Simulation summary

Formula; Space group; Case; Functional; Remark; Result; observed
tetragonal LaCoNiAs₂; No. 119; (100) surface plane, 6.1 Å thick film; PBEsol; -; "mean nearest-neighbour distance 2.414 Å; slab thickness between the outermost nuclei 4.553 Å; separation of the closest pair of atoms 2.206 Å"; -
cubic FeCo₂Ga; No. 225; -; r²SCAN; -; magnetic moment per atom 1.28 μB/atom; saturation moment per atom = 1.29 μB (at 4.2 or 5 K)
tetragonal CrIr₅; No. 123; (110) surface plane, 5.7 Å thick film; PBEsol; doubtful; surface energy 3.41 J/m^2; -
monoclinic ZrTiS₄; No. 10; 2D form, 2-layer stack; LDA; -; ionisation energy 6.25 eV; -
Ca3W2N6; I4/mmm; -; PBEsol; -; theoretical VBM–CBM gap 0.00 eV; -
Zr4IrRhCo2; Amm2; -; HSE06; -; ΔE_f -0.54 eV/atom; -
tetragonal Ir₃PtGa₄; No. 123; -; PBEsol; -; density of states N(E) averaged over approximately E_F ± 0.4 eV 0.261 states/eV per atom; -
cubic Y₄N₃; No. 221; C-for-N substitution (C_{N}), 1/24 substitution; HISS; -; density of states N(E) averaged over approximately E_F ± 0.4 eV 0.286 states/eV per atom; -
ilmenite-type MgGeO₃; -; Pt-for-Mg substitution (Pt_{Mg}), 1/8 substitution; PBEsol; -; "photon energy at which the absorption coefficient reaches 10 μm⁻¹ 3.788 eV; reflectance at 589 nm 13.04 %; refractive index at 589 nm 2.130; optical extinction coefficient at a wavelength of 589 nm 0.030; refractive index at 193 nm 2.157; optical extinction coefficient at a wavelength of 193 nm 0.554"; -
tetragonal CaPdNiP₂; No. 119; -; PBEsol; -; V/N 15.1 Å³ per atom; -
TlMnAsI6; P312; (11-20) surface, 14.6 Å film; HSE06; -; EA 3.97 eV; -
monoclinic CaIn₃Bi₂; No. 15; (110) surface plane, 11.2 Å thick film; PBEsol; -; work function Φ 4.11 eV; -
monoclinic HfZrS₂Se₂; No. 11; 2D form, 2-layer stack; r2SCAN+D3(BJ)-ATM; -; ionisation energy 6.21 eV; -
cubic Co₃Sn₇; No. 229; neutral Co-site vacancy (V_{Co}), 40-atom supercell; r²SCAN; -; "average outward breathing displacement of the defect's nearest neighbours 0.018 Å; max. displacement of host atoms 0.030 Å"; -
K2PbSnGeSe4; Cm; -; HSE06; -; "ρ 4.861 g/cm^3; mean nearest-neighbour distance 2.803 Å; lattice constant a 17.45 Å; cell parameter along the b axis 4.095 Å; unit-cell edge length c 8.584 Å; β angle of the conventional unit cell 118.0 °"; -
orthorhombic NbW₄Mo; No. 38; (010) surface plane, 9.5 Å thick film; r2SCAN+SOC; doubtful: it includes the strain energy of another functional's geometry; surface energy 3.95 J/m^2; -
tetragonal In₁₂GaSn₃; No. 123; neutral native Ga interstitial (Gaᵢ), 32-atom supercell; r²SCAN; -; density of states N(E) averaged over approximately E_F ± 0.4 eV 0.473 states/eV per atom; -
monoclinic Mg₆CrWN₈; No. 8; -; PBEsol; -; average electron effective mass 1.93 mₑ; -
monoclinic In₃AlN₄; No. 7; neutral N-site vacancy (V_{N}) (site 2 of 4), 32-atom supercell; HSE06; -; "theoretical maximum gap around the Fermi energy 2.165 eV; theoretical energy gap between occupied and unoccupied states 0.000 eV"; -
tetragonal Ag₃CuAl₂; No. 99; (110) surface plane, 6.4 Å thick film; PBEsol; doubtful: the k-mesh, or the interpolation on it, may be too coarse; work function Φ 4.40 eV; -
trigonal Nd₂CN₂O₂; No. 164; -; MACE-MPA-0 (machine-learned potential); -; V/N 15.8 Å³ per atom; -
triclinic GaAl₄BP₆; No. 1; neutral P-site vacancy (V_{P}) (site 4 of 6), 24-atom supercell, referenced to the pure elements; r²SCAN; -; ΔE_f 3.84 eV; -
monoclinic K₂RuF₂Cl₄; No. 12; -; PBEsol; -; maximum atom-resolved spin moment 1.198 μ_B; -
tetragonal SrRuPF; No. 129; (101) surface plane, 14.5 Å thick film; r2SCAN+SOC; -; density of states N(E) averaged over approximately E_F ± 0.2 eV 0.243 states/eV per atom; -